{"formula": "AlCeCu", "sg": "P6̄2m, #189", "xc": "r²SCAN", "magnetic moment [μB/atom]": 0.00}
{"formula": "Cl₂FInV", "sg": "P4/mmm, #123", "xc": "r2SCAN + SOC", "magnetic anisotropy constant [MJ/m³]": -0.038, "magnetic anisotropy energy [meV per magnetic atom]": -0.025}
{"formula": "Ba₂GaIn₄Zn₃", "sg": "P4̄m2, #115", "xc": "r²SCAN", "unscreened plasma energy of free electrons [eV]": 4.72, "least unscreened plasma energy over polarisations [eV]": 3.43, "lowest plasmon [eV]": 10.62, "plasmonic quality −ε1/ε2 at 633 nm": 0.23, "sunlight absorbed by an opaque piece [%]": 38, "daylight through a 10 nm film [%]": 25}
{"formula": "MoPt₂Zn", "sg": "P4/mmm, #123", "xc": "r²SCAN", "resistivity times mean free path along worst axis [×10⁻¹⁶ Ω m²]": 14.7}
{"formula": "CoGaGe", "sg": "P4/nmm, #129", "xc": "r²SCAN", "quadrupole coupling size (Ga) [MHz]": 21.6, "highest NQR line (Ga) [MHz]": 10.8, "field gradient Vzz (Ge) [×10²¹ V/m²]": -6.71, "field gradient's asymmetry (Ge)": 0.00, "quadrupole coupling size (Ge) [MHz]": 31.8, "highest NQR line (Ge) [MHz]": 5.30}
{"formula": "Zr3Au2Ga4", "sg": "C2/m", "xc": "r²SCAN", "absorption of a small sphere in water (400 to 700 nm) [μm²/μm³]": 12, "absorption of a small sphere in water (700 to 1350 nm) [μm²/μm³]": 4.8}
{"formula": "Br₂CaClRb", "sg": "P4/mbm, #127", "xc": "r2SCAN+rVV10", "electron effective mass [m_e]": 0.39}
{"formula": "MnPd₇Sb₂", "sg": "I4/mmm, #139", "xc": "r²SCAN", "sizes of spin moments (with spin-orbit coupling, Mn) [μB]": 4.26, "net spin moment (with spin-orbit coupling) [μB per formula unit]": 4.62}